We ran r2SCAN meta-GGA on Ta$_2$NbRu$_3$ (space group P4/mmm) and found that its electronic density of states near the Fermi level (within about 0.2 eV) is 0.629 states/eV per atom.
When Nb$_2$W$_3$Mo$_4$ (space group P$\bar{3}$m1) is calculated with HISS+SOC, the electronic density of states near the Fermi level (within about 0.2 eV) is 0.275 states/eV per atom.
We ran r2SCAN meta-GGA on Ti$_2$Co$_6$B (space group Fm$\bar{3}$m) (remark: doubtful) and found that its electronic density of states near the Fermi level (within about 0.2 eV) is 0.255 states/eV per atom, its spin polarization near the Fermi level is -81.76 % and its largest on-site spin moment is 0.795 Bohr magnetons.
When a (100) slab of Ca$_3$Zn (space group Pnma) (11.8 Å thick) is calculated with r2SCAN meta-GGA, the electronic density of states near the Fermi level (within about 0.2 eV) is 1.033 states/eV per atom.
When a (100) slab of SrRhCoAs$_2$ (space group I$\bar{4}$m2) (7.8 Å thick) is calculated with DFT (PBEsol), the electronic density of states near the Fermi level (within about 0.2 eV) is 0.502 states/eV per atom.
When a (11$\bar{2}$0) slab of V$_4$ZnC$_2$S (space group P$\bar{6}$m2) (4.5 Å thick) is calculated with r2SCAN meta-GGA, the electronic density of states near the Fermi level (within about 0.2 eV) is 0.553 states/eV per atom.
When a (010) slab of Ge$_3$Se$_4$ (space group C2/m) (3.7 Å thick) is calculated with PBEsol+D3(BJ) (remark: doubtful), the electronic density of states near the Fermi level (within about 0.2 eV) is 0.329 states/eV per atom.
When a (11$\bar{2}$0) slab of ordered InP$_{0.5}$As$_{0.5}$ (space group P$\bar{6}$m2) (5.8 Å thick) is calculated with MS-B86bl (remark: doubtful), the electronic density of states near the Fermi level (within about 0.2 eV) is 0.424 states/eV per atom.
We ran optB88-vdW on Fe5Ir (space group P4/mmm) and found that its electronic density of states near the Fermi level (within about 0.2 eV) is 0.953 states/eV per atom, its spin polarization near the Fermi level is 12.69 % and its largest on-site spin moment is 2.674 Bohr magnetons.
When a (110) slab of SrCaAuAg (space group F$\bar{4}$3m) (10.5 Å thick) is calculated with rVV10 (remark: doubtful), the electronic density of states near the Fermi level (within about 0.2 eV) is 0.779 states/eV per atom.
When Zr4NbPd3 (space group P4/mmm) is calculated with HSEsol, the electronic density of states near the Fermi level (within about 0.2 eV) is 0.814 states/eV per atom.
We ran r2SCAN meta-GGA on a (110) thin film of Pd$_2$AgGa (≈8 Å thick, Ag → Li substitution at the outermost Ag sites) (remark: doubtful) and found that its electronic density of states near the Fermi level (within about 0.2 eV) is 0.296 states/eV per atom.